Crystal, Symmetry, Method, Hole mass (harmonic mean over directions) [m_e]
GaHfLiPt, F-43m, DFT (r2SCAN), 0.565